DFT results

- Ir [Fm-3m], substitutional Ar (Ir site) at the 1/2⟨110⟩ dislocation of edge character, slip vector 1/2⟨110⟩ on (111), line sense along ⟨112⟩, one defect per 9.4 Å of dislocation length: DFT (PBEsol) (remark: the same calculation in r2SCAN missed its lab check in other metals; the core shifts or is rebuilt, so it depends on the defects' spacing) binding energy to the dislocation (positive = attractive) 2.89 eV